Compound, Symmetry, Case, Functional, Remark, Result
InAsSe, Pnma, interstitial H, the study of a defect in DD-RSH-CAM (with r2SCAN+rVV10's lattice and size correction), -, "DD-RSH-CAM depth of the defect's deepest level from the nearer band edge 0.24 eV; interstitial H donor level below the CBM (DD-RSH-CAM) 0.24 eV; ΔE_form(H_i, q = +1, E_F = E_VBM) from DD-RSH-CAM with a H2(g) reservoir 0.53 eV"
ordered CdSnAs0.5P1.5, "C2, No. 5", interstitial H atom (H_i), a hydrogen-like model (on r2SCAN+rVV10's band mass), a hydrogen-like estimate, DD-RSH-CAM depth of the defect's deepest level from the nearer band edge 0.01 eV; interstitial H donor level below the CBM (DD-RSH-CAM) 0.01 eV
calcium lanthanum sulphide (CaLa2S4), "I-42d, No. 122", missing S atom (v_S), the study of a defect in DD-RSH-CAM (with r2SCAN's lattice and size correction), -, DD-RSH-CAM depth of the defect's deepest level from the nearer band edge 1.04 eV; DD-RSH-CAM donor ionisation energy E_CBM − E_D of the anion vacancy 0.53 eV
cassiterite (stannic oxide), -, interstitial Au atom (Au_i), the study of a defect in DD-RSH-CAM (with r2SCAN's lattice and size correction), -, DD-RSH-CAM depth of the defect's deepest level from the nearer band edge 1.99 eV
K2HoWO4(PO4), "Ibca, No. 73", missing O atom (v_O), the study of a defect in DD-RSH-CAM (with r2SCAN's lattice and size correction), 4f levels left out, DD-RSH-CAM depth of the defect's deepest level from the nearer band edge 4.01 eV; DD-RSH-CAM donor ionisation energy E_CBM − E_D of the anion vacancy 4.01 eV
Cs2GeTe3O12, R-3m, interstitial H, a hydrogen-like model (on r2SCAN's band mass), a hydrogen-like estimate, DD-RSH-CAM depth of the defect's deepest level from the nearer band edge 0.03 eV; interstitial H donor level below the CBM (DD-RSH-CAM) 0.03 eV